Relaxed structures from a DFT study of a Si vacancy near the interface of nitrided SiO2 on the polar faces of 4H-SiC

They can include metastable forms and reference structures, such as a clean host or a free molecule. Learned potentials proposed many of the starting structures, and made any amorphous part.

A periodic cell (C83H3N13O62Si121, charge -2, net moment 2 μB), relaxed in HSE06:
282
Lattice="11.0972 0 0 -0.4268 11.089 0 -0.4669 -0.38 26.8402" pbc="T T T"
C 7.988 0.698 0.558
C 2.034 2.06 0.728
C 3.291 7.286 0.705
C 0.206 7.942 0.688
C 10.132 2.94 0.818
C 6.334 6.515 0.765
N 5.009 1.372 0.949
C 1.217 5.054 0.874
N 8.373 8.783 0.892
N 5.398 9.558 0.881
N 10.546 10.97 0.9
N 7.098 3.604 0.993
N 4.197 4.279 0.993
N 9.25 5.821 1.016
N 2.45 10.245 0.953
Si 9.736 1.132 1.331
Si 5.024 7.849 1.321
Si 10.045 9.284 1.318
Si 7.099 9.995 1.279
Si 1.576 0.32 1.383
Si 6.683 1.9 1.385
Si 3.765 2.585 1.397
Si 8.044 7.075 1.427
Si 1.992 8.542 1.35
Si 4.136 10.751 1.397
Si 0.767 3.332 1.454
Si 8.778 4.139 1.467
Si 5.846 4.774 1.467
Si 2.946 5.511 1.451
Si -0.157 6.247 1.489
C 9.686 1.135 3.214
C 4.988 7.769 3.22
C 1.992 8.486 3.227
C 10.121 9.232 3.212
C 7.12 10.022 3.182
C 1.575 0.378 3.253
C 6.714 1.85 3.265
C 3.714 2.585 3.28
C 0.747 3.33 3.311
C 8.834 4.09 3.322
C 5.859 4.824 3.322
C 2.884 5.558 3.31
C -0.111 6.285 3.317
C 7.969 7.058 3.276
C 4.138 10.727 3.272
Si 8.835 10.479 3.848
Si 6.278 0.13 3.903
Si 3.278 0.86 3.917
Si 0.298 1.597 3.902
Si 8.415 2.35 3.915
Si 5.429 3.085 3.922
Si 2.453 3.824 3.934
Si 4.584 6.058 3.927
Si 1.585 6.783 3.925
Si 6.702 8.293 3.877
Si 3.7 8.998 3.889
Si 0.713 9.727 3.881
Si 10.551 4.571 3.952
Si 7.563 5.339 3.953
Si 9.686 7.53 3.957
C 9.657 7.411 5.735
C 0.902 9.773 5.708
C 8.694 10.605 5.678
C 6.26 0.13 5.797
C 3.285 0.876 5.805
C 0.302 1.599 5.789
C 8.415 2.359 5.801
C 5.43 3.085 5.804
C 2.45 3.826 5.811
C 10.564 4.553 5.822
C 7.538 5.32 5.824
C 4.578 6.053 5.808
C 1.589 6.777 5.807
C 6.692 8.273 5.777
C 3.715 8.988 5.79
Si 1.565 0.357 6.42
Si 9.7 1.096 6.413
Si 6.712 1.85 6.422
Si 3.729 2.594 6.42
Si 0.734 3.325 6.418
Si 8.836 4.097 6.412
Si 5.853 4.817 6.43
Si 2.871 5.559 6.422
Si -0.158 6.341 6.405
Si 8.026 7.069 6.412
Si 5.003 7.776 6.424
Si 1.993 8.492 6.44
Si 7.132 9.978 6.419
Si 4.128 10.72 6.421
C 1.585 0.365 8.295
C 9.693 1.105 8.287
C 6.708 1.86 8.315
C 3.735 2.602 8.3
C 0.74 3.334 8.303
C 8.83 4.093 8.288
C 5.847 4.82 8.32
C 2.879 5.56 8.303
C -0.131 6.314 8.293
C 7.986 7.05 8.317
C 4.995 7.773 8.318
C 2.007 8.506 8.334
C 7.129 9.991 8.31
C 4.137 10.722 8.32
C 10.129 9.274 8.467
Si 7.995 0.621 8.929
Si 4.999 1.362 8.936
Si 2.034 2.071 8.889
Si 10.092 2.834 8.864
Si 7.136 3.593 8.931
Si 4.145 4.327 8.947
Si 1.155 5.105 8.884
Si 9.273 5.82 8.924
Si 6.288 6.552 8.938
Si 0.258 8.055 8.936
Si 8.463 8.786 8.922
Si 5.428 9.493 8.943
Si -0.551 10.943 8.931
Si 3.285 7.282 8.955
Si 2.421 10.229 8.953
C 10.085 2.842 10.719
C 7.991 0.633 10.836
C 4.994 1.365 10.838
C 2.051 2.071 10.754
C 7.139 3.597 10.832
C 1.168 5.106 10.753
C 9.273 5.806 10.839
C 6.276 6.543 10.843
C -0.1 -0.066 10.867
C 4.149 4.328 10.862
C 3.284 7.269 10.869
C 0.296 8.001 10.882
C 8.391 8.776 10.851
C 5.41 9.485 10.851
C 2.419 10.228 10.874
Si 0.734 3.335 11.136
Si 9.716 1.149 11.436
Si 6.704 1.871 11.432
Si 8.868 4.071 11.428
Si 7.99 7.056 11.432
Si 10.118 9.284 11.426
Si 1.585 0.4 11.502
Si 3.706 2.6 11.456
Si 5.867 4.824 11.47
Si 2.844 5.541 11.482
Si -0.115 6.281 11.483
Si 4.988 7.751 11.485
Si 1.981 8.489 11.486
Si 7.12 9.995 11.45
Si 4.136 10.723 11.456
C 0.734 3.328 12.865
C 9.723 1.178 13.344
C 6.683 1.887 13.31
C 7.999 7.057 13.307
C 7.107 10.014 13.346
C 3.688 2.614 13.373
C 8.903 4.052 13.356
C 5.907 4.833 13.394
C 2.825 5.502 13.43
C 4.97 7.723 13.417
C 1.971 8.486 13.384
C 10.112 9.315 13.378
C 4.135 10.714 13.355
C 1.594 0.42 13.503
C -0.13 6.248 13.45
Si 6.255 0.163 13.936
Si 0.357 1.84 13.887
Si 8.407 2.362 13.919
Si 2.209 3.736 13.877
Si -0.373 4.383 13.887
Si 7.667 5.334 13.917
Si 9.68 7.588 13.942
Si 3.685 8.984 13.927
Si 8.806 10.555 13.934
Si 3.333 0.89 14.002
Si 5.421 3.129 13.978
Si 4.553 5.964 14.045
Si 6.702 8.267 13.963
Si 1.564 6.733 14.074
Si 0.713 9.746 14.055
C 0.734 3.302 15.178
H 6.713 8.26 15.446
O 7.958 5.451 15.54
O 3.641 0.975 15.632
O 8.382 2.199 15.566
O 3.493 8.941 15.558
O 8.551 10.743 15.579
N 6.299 0.416 15.687
N 5.375 3.108 15.75
O 4.551 5.679 15.696
N 9.513 7.777 15.667
N 0.736 9.433 15.815
N 1.63 6.799 15.866
Si 7.921 0.759 16.173
Si 5.059 1.471 16.279
H 0.719 3.276 16.266
Si 2.128 8.444 16.272
Si 8.992 6.324 16.418
Si 5.013 4.497 16.72
O 10.357 5.449 16.715
Si -0.615 8.776 16.686
Si 0.608 6.268 17.172
O 6.119 5.175 17.713
O 8.225 6.771 17.745
O 0.026 7.689 17.728
O 7.917 0.87 17.759
O 3.928 3.935 17.839
O 2.572 8.45 17.81
O 9.782 9.694 17.827
O 4.905 1.519 17.901
Si 6.881 6.347 18.511
O 1.154 5.667 18.607
Si 4 2.586 18.742
O 5.965 7.672 18.696
O 0.282 0.662 18.823
O 2.515 1.991 18.957
Si 10.015 10.479 19.209
Si 7.623 0.381 19.252
Si 2.461 8.863 19.344
O 6.032 10.336 19.308
O 2.072 10.431 19.395
Si 1.719 0.75 19.566
Si 5.534 8.839 19.73
O 9.002 -0.245 19.77
O 7.441 5.809 19.923
Si 0.677 6.386 20.018
O 3.944 8.778 19.969
O 7.409 1.722 20.125
O 10.137 6.212 20.121
O 1.427 7.846 20.084
O 4.615 2.781 20.216
O -0.379 9.837 20.562
Si 8.801 5.509 20.744
O 8.918 3.88 20.842
O 6.207 8.466 21.141
O 1.405 0.893 21.162
Si 7.909 2.699 21.324
O 1.18 5.677 21.389
Si 5.122 2.605 21.736
Si 0.205 10.704 21.828
O 6.539 3.38 21.876
O 5.447 1.074 22.167
O 8.562 6.103 22.216
O 7.622 10.408 22.154
O 8.632 1.83 22.484
Si 6.616 9.204 22.501
O 3.983 3.111 22.743
O 10.521 0.072 22.771
O 1.261 9.943 22.79
Si 8.963 0.331 23.007
Si 1.279 5.781 22.997
O 5.341 9.821 23.262
O 7.346 8.141 23.422
O 1.837 4.366 23.505
Si 7.732 6.589 23.494
O 2.317 6.923 23.454
Si 5.296 0.242 23.551
O 6.4 5.693 23.68
O -0.107 6.101 23.743
O 3.734 0.217 23.867
Si 3.179 3.66 24.025
Si 2.037 10.371 24.158
O 8.605 0.009 24.563
O 4.577 7.315 24.625
O 6.148 0.875 24.786
O 4.191 4.683 24.752
Si 5.283 5.867 24.828
O 8.642 6.532 24.801
Si 2.987 7.525 24.79
O 2.561 9.059 24.907
O 1.515 0.15 25.118
O 2.638 2.541 25.053
Si 10.125 6.042 25.117
O -0.048 2.167 25.226
O 8.287 2.353 25.355
Si 7.606 0.862 25.541
O 9.973 4.462 25.466
Si 1.427 1.662 25.704
Si 9.739 2.908 25.854
O 2.57 6.716 26.13
O -0.291 7.138 26.127
O 6.077 5.889 26.215
H 0.799 4.67 26.625

A periodic cell (C83H3N13O62Si121, charge -3, net moment 1 μB), relaxed in HSE06:
282
Lattice="11.0972 0 0 -0.4268 11.089 0 -0.4669 -0.38 26.8402" pbc="T T T"
C 7.99 0.701 0.562
C 2.038 2.066 0.728
C 3.293 7.291 0.71
C 0.21 7.947 0.695
C 10.134 2.944 0.822
C 6.334 6.52 0.771
C 1.219 5.059 0.876
N 8.373 8.785 0.89
N 5.4 9.561 0.884
N 10.548 10.974 0.898
N 5.011 1.376 0.951
N 7.101 3.608 0.995
N 4.2 4.284 0.992
N 9.252 5.825 1.014
N 2.452 10.25 0.952
Si 9.742 1.132 1.339
Si 5.025 7.854 1.336
Si 10.048 9.287 1.335
Si 7.102 9.994 1.288
Si 1.577 0.323 1.395
Si 6.684 1.904 1.393
Si 3.768 2.589 1.406
Si 8.047 7.08 1.435
Si 1.993 8.547 1.363
Si 4.136 10.753 1.408
Si 0.771 3.338 1.462
Si 8.781 4.145 1.476
Si 5.848 4.778 1.474
Si 2.947 5.516 1.459
Si -0.155 6.254 1.5
C 1.576 0.39 3.249
C 9.69 1.139 3.216
C 4.99 7.774 3.228
C 1.994 8.488 3.227
C 10.132 9.235 3.213
C 7.125 10.025 3.186
C 6.717 1.853 3.269
C 3.717 2.588 3.284
C 0.749 3.338 3.314
C 8.837 4.094 3.327
C 5.862 4.828 3.326
C 2.887 5.562 3.313
C -0.109 6.29 3.321
C 7.971 7.062 3.278
C 4.138 10.73 3.278
Si 8.849 10.476 3.849
Si 6.28 0.131 3.908
Si 3.275 0.861 3.931
Si 0.306 1.599 3.906
Si 8.42 2.352 3.919
Si 5.431 3.089 3.927
Si 2.457 3.829 3.939
Si 4.586 6.062 3.933
Si 1.586 6.794 3.931
Si 6.706 8.294 3.884
Si 3.692 9.002 3.905
Si 0.727 9.741 3.938
Si 10.555 4.579 3.961
Si 7.567 5.345 3.962
Si 9.688 7.54 3.975
C 9.643 7.39 5.74
C 0.885 9.785 5.707
C 8.691 10.615 5.677
C 6.267 0.129 5.802
C 3.303 0.899 5.812
C 0.316 1.602 5.788
C 8.422 2.36 5.804
C 5.439 3.089 5.808
C 2.456 3.834 5.815
C 10.572 4.551 5.828
C 7.533 5.312 5.83
C 4.581 6.054 5.812
C 1.59 6.789 5.808
C 6.701 8.267 5.782
C 3.733 8.982 5.8
Si 1.575 0.314 6.387
Si 9.716 1.097 6.407
Si 6.718 1.85 6.421
Si 3.737 2.599 6.42
Si 0.741 3.321 6.415
Si 8.841 4.099 6.41
Si 5.853 4.816 6.431
Si 2.866 5.573 6.419
Si -0.162 6.35 6.399
Si 8.033 7.06 6.411
Si 5.009 7.779 6.423
Si 1.964 8.544 6.406
Si 7.139 9.973 6.419
Si 4.127 10.721 6.415
C 1.587 0.362 8.286
C 9.696 1.102 8.285
C 6.71 1.858 8.317
C 3.737 2.605 8.304
C 0.742 3.333 8.305
C 8.832 4.091 8.291
C 5.846 4.818 8.325
C 2.878 5.562 8.304
C -0.131 6.311 8.294
C 7.982 7.043 8.324
C 4.997 7.772 8.323
C 2.004 8.509 8.327
C 7.128 9.988 8.314
C 4.138 10.722 8.322
C 10.115 9.264 8.503
Si 7.999 0.617 8.924
Si 4.998 1.36 8.931
Si 2.034 2.063 8.879
Si 10.095 2.831 8.86
Si 7.136 3.592 8.928
Si 4.143 4.328 8.945
Si 1.155 5.105 8.879
Si 9.274 5.819 8.921
Si 6.287 6.549 8.937
Si 3.279 7.289 8.944
Si 0.259 8.054 8.926
Si 8.458 8.778 8.927
Si 5.426 9.493 8.94
Si 2.416 10.228 8.943
Si -0.546 10.936 8.917
C 10.085 2.84 10.719
C 7.992 0.63 10.837
C 4.994 1.363 10.839
C 2.052 2.068 10.752
C 7.139 3.595 10.834
C 1.168 5.103 10.753
C 9.272 5.805 10.842
C 6.273 6.54 10.847
C -0.099 -0.065 10.865
C 4.148 4.327 10.864
C 3.283 7.268 10.868
C 0.299 7.996 10.883
C 8.38 8.77 10.861
C 5.408 9.484 10.853
C 2.419 10.226 10.876
Si 0.735 3.332 11.13
Si 9.718 1.146 11.43
Si 6.705 1.868 11.428
Si 3.705 2.598 11.45
Si 8.869 4.07 11.423
Si 7.987 7.052 11.433
Si 10.116 9.281 11.404
Si 7.117 9.991 11.449
Si 1.585 0.398 11.494
Si 5.866 4.822 11.466
Si 2.843 5.542 11.476
Si -0.115 6.28 11.477
Si 4.986 7.749 11.48
Si 1.98 8.488 11.481
Si 4.133 10.722 11.451
C 0.734 3.325 12.862
C 9.722 1.175 13.344
C 6.683 1.885 13.311
C 7.998 7.054 13.312
C 7.105 10.014 13.349
C 3.688 2.612 13.374
C 8.902 4.05 13.357
C 5.906 4.831 13.397
C 2.824 5.501 13.431
C 4.969 7.721 13.418
C 1.971 8.485 13.387
C 10.111 9.313 13.374
C 4.134 10.712 13.357
C 1.594 0.419 13.505
C -0.131 6.246 13.452
Si 6.254 0.161 13.933
Si 0.357 1.838 13.883
Si 8.407 2.36 13.916
Si 2.208 3.735 13.873
Si -0.373 4.38 13.883
Si 7.667 5.33 13.917
Si 9.68 7.587 13.937
Si 3.685 8.982 13.925
Si 8.807 10.552 13.929
Si 3.331 0.888 14
Si 5.42 3.127 13.974
Si 4.552 5.963 14.042
Si 6.701 8.265 13.961
Si 0.711 9.745 14.049
Si 1.563 6.731 14.069
C 0.733 3.301 15.176
H 6.712 8.259 15.445
O 7.957 5.446 15.544
O 3.64 0.974 15.634
O 8.381 2.198 15.565
O 3.495 8.938 15.56
O 8.553 10.74 15.579
N 6.299 0.414 15.689
O 4.551 5.679 15.697
N 9.515 7.774 15.668
N 5.374 3.106 15.751
N 0.736 9.432 15.816
N 1.627 6.797 15.867
Si 7.922 0.757 16.168
Si 5.059 1.469 16.276
H 0.717 3.276 16.265
Si 2.127 8.441 16.266
Si 8.99 6.324 16.416
Si 5.012 4.495 16.717
O 10.353 5.448 16.726
Si -0.613 8.774 16.683
Si 0.606 6.269 17.172
O 6.115 5.174 17.717
O 8.219 6.775 17.742
O 0.024 7.689 17.731
O 7.92 0.869 17.755
O 3.927 3.935 17.839
O 2.572 8.444 17.807
O 9.787 9.695 17.827
O 4.904 1.517 17.901
Si 6.877 6.348 18.509
O 1.152 5.668 18.61
Si 3.998 2.584 18.738
O 5.958 7.672 18.698
O 0.271 0.67 18.828
O 2.511 1.992 18.95
Si 7.621 0.38 19.246
Si 10.011 10.479 19.209
Si 2.455 8.864 19.337
O 6.026 10.339 19.301
O 2.061 10.432 19.381
Si 1.714 0.752 19.562
Si 5.528 8.843 19.729
O 8.994 -0.256 19.767
O 7.437 5.814 19.923
Si 0.673 6.39 20.018
O 3.937 8.786 19.967
O 7.409 1.72 20.12
O 10.132 6.215 20.12
O 1.423 7.85 20.084
O 4.609 2.773 20.215
O -0.381 9.843 20.563
Si 8.798 5.51 20.743
O 8.914 3.879 20.833
O 6.202 8.475 21.139
O 1.408 0.895 21.159
Si 7.906 2.699 21.32
O 1.173 5.684 21.391
Si 5.118 2.605 21.735
Si 0.204 10.71 21.83
O 6.535 3.384 21.865
O 5.452 1.076 22.169
O 8.56 6.096 22.217
O 7.626 10.409 22.153
O 8.627 1.833 22.48
Si 6.618 9.207 22.501
O 3.98 3.113 22.739
O 10.519 0.084 22.767
O 1.26 9.95 22.789
Si 8.96 0.336 23.012
Si 1.274 5.786 23.001
O 5.345 9.826 23.264
O 7.349 8.138 23.412
O 1.838 4.37 23.496
Si 7.733 6.586 23.498
O 2.308 6.931 23.455
Si 5.301 0.247 23.556
O 6.403 5.691 23.682
O -0.113 6.101 23.745
O 3.736 0.221 23.859
Si 3.177 3.662 24.025
Si 2.038 10.378 24.16
O 8.601 0.009 24.562
O 4.577 7.316 24.596
O 4.192 4.686 24.743
O 6.153 0.881 24.787
Si 5.281 5.872 24.829
O 8.645 6.536 24.801
Si 2.99 7.529 24.789
O 2.567 9.064 24.899
O 2.636 2.542 25.045
O 1.515 0.158 25.111
Si 10.126 6.044 25.129
O -0.046 2.171 25.226
O 8.293 2.351 25.353
O 9.97 4.462 25.46
Si 7.609 0.863 25.555
Si 1.427 1.667 25.713
Si 9.742 2.91 25.863
O 2.587 6.72 26.128
O -0.288 7.142 26.127
O 6.067 5.904 26.215
H 0.803 4.676 26.627

A periodic cell (C83H3N13O62Si121, charge -4), relaxed in HSE06:
282
Lattice="11.0972 0 0 -0.4268 11.089 0 -0.4669 -0.38 26.8402" pbc="T T T"
C 7.99 0.701 0.567
C 2.039 2.065 0.731
C 3.295 7.29 0.716
C 0.21 7.948 0.7
C 10.134 2.946 0.823
C 6.334 6.522 0.778
C 1.22 5.059 0.877
N 8.373 8.784 0.887
N 5.396 9.559 0.88
N 10.548 10.975 0.895
N 5.012 1.375 0.953
N 7.103 3.608 0.996
N 4.202 4.283 0.992
N 9.254 5.826 1.012
N 2.451 10.248 0.951
Si 5.025 7.856 1.347
Si 7.101 9.989 1.302
Si 1.574 0.32 1.404
Si 9.745 1.131 1.353
Si 6.686 1.902 1.404
Si 3.77 2.588 1.415
Si 8.049 7.083 1.441
Si 1.992 8.546 1.37
Si 10.047 9.288 1.353
Si 4.135 10.751 1.417
Si 0.77 3.338 1.469
Si 8.783 4.147 1.485
Si 5.85 4.778 1.48
Si 2.948 5.514 1.464
Si -0.154 6.256 1.506
C 9.692 1.143 3.214
C 4.991 7.774 3.233
C 1.996 8.485 3.229
C 10.128 9.24 3.213
C 7.122 10.022 3.183
C 1.574 0.387 3.252
C 6.719 1.852 3.275
C 3.718 2.587 3.288
C 0.75 3.337 3.317
C 8.837 4.096 3.332
C 5.865 4.829 3.329
C 2.89 5.56 3.316
C -0.106 6.289 3.323
C 7.974 7.064 3.28
C 4.138 10.73 3.283
Si 6.287 0.127 3.925
Si 3.27 0.857 3.937
Si 0.299 1.594 3.911
Si 8.424 2.346 3.936
Si 5.434 3.087 3.933
Si 2.456 3.827 3.943
Si 4.588 6.064 3.936
Si 1.587 6.793 3.933
Si 6.712 8.301 3.889
Si 3.692 9.002 3.912
Si 0.719 9.734 3.944
Si 8.835 10.489 3.911
Si 10.555 4.58 3.967
Si 7.571 5.351 3.968
Si 9.695 7.549 3.982
C 9.655 7.365 5.74
C 0.909 9.775 5.706
C 8.688 10.619 5.674
C 6.235 0.134 5.812
C 3.286 0.902 5.817
C 0.302 1.595 5.789
C 8.416 2.392 5.815
C 5.434 3.093 5.811
C 2.453 3.833 5.819
C 10.576 4.544 5.833
C 7.529 5.329 5.835
C 4.582 6.058 5.815
C 1.595 6.784 5.81
C 6.708 8.282 5.782
C 3.74 8.978 5.805
Si 1.558 0.308 6.38
Si 9.678 1.06 6.372
Si 6.718 1.85 6.414
Si 3.733 2.598 6.417
Si 0.734 3.306 6.411
Si 8.836 4.11 6.409
Si 5.854 4.819 6.428
Si 2.869 5.571 6.417
Si -0.158 6.339 6.395
Si 8.039 7.077 6.404
Si 5.024 7.786 6.419
Si 1.974 8.54 6.402
Si 7.175 10.013 6.383
Si 4.116 10.726 6.413
C 1.584 0.359 8.286
C 9.691 1.103 8.277
C 6.708 1.86 8.319
C 3.735 2.604 8.306
C 0.742 3.329 8.306
C 8.831 4.096 8.295
C 5.846 4.82 8.327
C 2.88 5.561 8.306
C -0.127 6.306 8.296
C 7.984 7.046 8.324
C 5 7.773 8.323
C 2.008 8.505 8.329
C 7.128 9.993 8.307
C 4.132 10.723 8.326
C 10.122 9.257 8.539
Si 10.09 2.825 8.849
Si 8 0.616 8.915
Si 4.999 1.359 8.927
Si 2.032 2.059 8.874
Si 7.137 3.592 8.923
Si 4.144 4.327 8.94
Si 1.155 5.1 8.875
Si 9.275 5.822 8.917
Si 6.29 6.551 8.932
Si 3.284 7.288 8.939
Si 0.266 8.047 8.924
Si 8.452 8.784 8.915
Si 5.432 9.498 8.928
Si 2.413 10.226 8.938
Si -0.553 10.941 8.905
C 10.084 2.841 10.716
C 7.991 0.631 10.838
C 4.994 1.363 10.84
C 2.053 2.067 10.752
C 7.139 3.596 10.835
C 1.17 5.1 10.754
C 9.273 5.806 10.844
C 6.274 6.539 10.848
C -0.1 -0.061 10.864
C 4.149 4.326 10.865
C 3.285 7.267 10.87
C 0.305 7.989 10.888
C 8.376 8.77 10.86
C 5.407 9.484 10.852
C 2.417 10.224 10.878
Si 0.734 3.33 11.125
Si 9.716 1.147 11.424
Si 6.705 1.867 11.423
Si 3.705 2.596 11.445
Si 8.869 4.07 11.416
Si 7.987 7.053 11.428
Si 10.117 9.28 11.377
Si 7.116 9.992 11.443
Si 4.132 10.72 11.445
Si 1.583 0.397 11.488
Si 5.867 4.822 11.461
Si 2.844 5.541 11.471
Si -0.112 6.277 11.473
Si 4.988 7.751 11.474
Si 1.983 8.485 11.479
C 0.734 3.324 12.859
C 9.722 1.175 13.343
C 6.682 1.885 13.311
C 7.998 7.053 13.312
C 7.105 10.014 13.349
C 3.688 2.611 13.374
C 8.902 4.05 13.356
C 5.906 4.831 13.398
C 2.824 5.5 13.432
C 4.97 7.721 13.419
C 1.973 8.484 13.391
C 10.112 9.312 13.369
C 4.134 10.712 13.357
C 1.593 0.419 13.507
C -0.131 6.244 13.454
Si 6.254 0.16 13.928
Si 0.356 1.836 13.88
Si 8.407 2.359 13.912
Si 2.208 3.733 13.87
Si -0.374 4.379 13.878
Si 7.667 5.33 13.913
Si 9.681 7.587 13.93
Si 3.687 8.982 13.924
Si 8.809 10.55 13.922
Si 3.33 0.887 13.997
Si 5.42 3.127 13.969
Si 4.552 5.964 14.038
Si 6.702 8.265 13.957
Si 0.709 9.745 14.043
Si 1.563 6.73 14.066
C 0.732 3.3 15.174
H 6.714 8.259 15.443
O 7.956 5.444 15.544
O 3.64 0.974 15.635
O 8.38 2.199 15.565
O 3.498 8.938 15.562
O 8.554 10.738 15.577
N 6.299 0.412 15.689
O 4.552 5.681 15.699
N 9.517 7.773 15.666
N 5.375 3.106 15.751
N 0.735 9.434 15.816
N 1.626 6.797 15.87
Si 7.923 0.755 16.161
Si 5.06 1.468 16.271
H 0.717 3.275 16.263
Si 2.126 8.443 16.261
Si 8.99 6.324 16.411
Si 5.012 4.494 16.712
O 10.351 5.448 16.733
Si -0.613 8.773 16.68
Si 0.604 6.271 17.171
O 6.113 5.172 17.719
O 8.219 6.774 17.74
O 0.022 7.69 17.734
O 7.923 0.867 17.752
O 3.928 3.935 17.841
O 2.566 8.452 17.806
O 9.784 9.692 17.828
O 4.905 1.515 17.899
Si 6.878 6.347 18.505
O 1.151 5.671 18.613
Si 4.001 2.583 18.735
O 5.961 7.672 18.697
O 0.276 0.667 18.822
O 2.512 1.992 18.951
Si 7.623 0.382 19.242
Si 10.012 10.479 19.206
Si 2.455 8.866 19.336
O 6.03 10.338 19.301
O 2.067 10.435 19.392
Si 1.715 0.753 19.562
Si 5.531 8.843 19.728
O 8.998 -0.247 19.767
O 7.437 5.814 19.921
Si 0.672 6.392 20.019
O 3.94 8.784 19.963
O 7.408 1.723 20.115
O 10.13 6.217 20.121
O 1.424 7.853 20.084
O 4.609 2.771 20.214
O -0.38 9.845 20.562
Si 8.796 5.511 20.745
O 8.913 3.88 20.832
O 6.202 8.475 21.139
O 1.4 0.902 21.157
Si 7.903 2.699 21.318
O 1.171 5.687 21.392
Si 5.117 2.604 21.736
Si 0.201 10.714 21.832
O 6.533 3.386 21.861
O 7.627 10.407 22.149
O 5.455 1.077 22.169
O 8.555 6.096 22.216
O 8.623 1.83 22.476
Si 6.618 9.207 22.503
O 3.976 3.112 22.735
O 10.514 0.085 22.765
O 1.261 9.956 22.786
Si 8.955 0.335 23.017
Si 1.269 5.788 23.005
O 5.345 9.828 23.26
O 7.349 8.136 23.409
O 1.839 4.371 23.491
Si 7.733 6.584 23.504
O 2.299 6.935 23.456
Si 5.303 0.249 23.56
O 6.404 5.688 23.684
O -0.12 6.098 23.744
O 3.737 0.224 23.852
Si 3.174 3.661 24.027
Si 2.039 10.382 24.161
O 8.593 0.004 24.562
O 4.575 7.313 24.57
O 4.193 4.684 24.736
O 6.156 0.882 24.785
Si 5.279 5.874 24.831
O 8.646 6.537 24.802
Si 2.991 7.53 24.79
O 2.572 9.067 24.89
O 2.633 2.539 25.039
O 1.514 0.161 25.105
Si 10.126 6.041 25.138
O -0.046 2.171 25.225
O 8.297 2.345 25.347
O 9.968 4.457 25.45
Si 7.61 0.861 25.57
Si 1.425 1.667 25.723
Si 9.742 2.908 25.871
O 2.6 6.721 26.126
O -0.282 7.14 26.125
O 6.058 5.916 26.215
H 0.804 4.674 26.629
